Computed values

formula & space group & system & theory & remark & surface formation energy [J m-2] \\
\hline
Pb3S2Se & P-3m1 & (11-20) surface, 6.4 Å film & PBEsol & doubtful: it includes the strain energy of another functional's geometry & 0.65 \\
Au$_{3}$CuSn$_{4}$ & C2/m & (100)-oriented surface, 5.4 Å thick film & PET-OMAD-S (machine-learned potential) & - & 0.97 \\
Au$_{2}$CuSn$_{3}$ & P$\bar{3}$m1 & (10$\bar{1}$0)-oriented surface, 3.7 Å thick film & PET-OMAD-S (machine-learned potential) & - & 0.62 \\
ScAl3N4 & Cm & (010) surface, 4.8 Å film & optB88-vdW & doubtful: it includes the strain energy of another functional's geometry & 2.25 \\
Zn5S3SeTe & Imm2 & (010) surface, 7.9 Å film & r2SCAN & - & 0.41 \\
PbSnS$_{2}$ & Amm2 & (010)-oriented surface, 6.1 Å thick film & PBEsol & - & 0.51 \\
CaSO4 & F-43m & (110) surface, 9.1 Å film & SevenNet-l3i5 (machine-learned potential) & - & 0.42 \\
Ga$_{3}$SbS$_{4}$ & I4/mmm & (100)-oriented surface, 5.4 Å thick film & PBEsol & - & 0.23 \\
TaMo$_{2}$ & Fmmm & (100)-oriented surface, 7.9 Å thick film & r²SCAN+SOC & doubtful: it includes the strain energy of another functional's geometry & 3.56 \\
NaInF$_{4}$ & R$\bar{3}$m & (11$\bar{2}$0)-oriented surface, 3.9 Å thick film & PBE & - & 0.19 \\
NbRu$_{2}$Al & P4/mmm & (110)-oriented surface, 6.5 Å thick film & CHGNet 0.3.0 (machine-learned potential) & - & 1.28 \\
CsVAs2Te7 & C2 & (100) surface, 10.6 Å film & PBE & - & 0.16 \\